Simulation summary

Calculations on LiBSe2 [R3m] with r²SCAN yield a calculated minimum vertical band gap of 0.264 eV. With PBE0@PBE, we obtain for Ge3Si5 [Cmm2] (+0.8% uniaxial strain along [010]) a calculated minimum vertical band gap of 1.504 eV. With r²SCAN, we obtain for I2O5 [P21/c] (+1.5% biaxial strain in the (010) plane) a calculated minimum vertical band gap of 3.281 eV. Calculations on thortveitite-type magnesium pyroarsenate with PBE0@PBE yield a calculated minimum vertical band gap of 5.630 eV. With r²SCAN, we obtain for Cs4Au6S5 [P31m, #157] a calculated minimum vertical band gap of 2.613 eV. Calculations on MgCdGeSiO6 [R3, #146] (-3% (0001) biaxial strain) with PBEsol+D3 yield a calculated minimum vertical band gap of 3.618 eV. Calculations on cubic BaTiO3 [Pm-3m] (+1.8% shear strain between [001] and [110]) with r²SCAN yield a calculated minimum vertical band gap of 2.213 eV. In experiments on unstrained BaTiO3 (Pm-3m), the band gap is 3.41 eV (thermal gap from high-temperature equilibrium conductivity (above 600 C), conductivity minimum vs PO2). Calculations on Pb2HfSnO6 [Pmm2, #25] with HSE06@PBE yield a calculated minimum vertical band gap of 3.750 eV. With GGA-PBE, we obtain for a 2D sheet of WMoSe4 a calculated minimum vertical band gap of 1.555 eV. With LDA (VWN), we obtain for Na2CaOF2 [P4/mmm, #123] a calculated minimum vertical band gap of 2.024 eV. With GGA-PBEsol, we obtain for orthorhombic bismuth trifluoride a calculated minimum vertical band gap of 4.543 eV. With HSE06@PBE, we obtain for BaPbZr2O6 [Amm2, #38] a calculated minimum vertical band gap of 5.162 eV.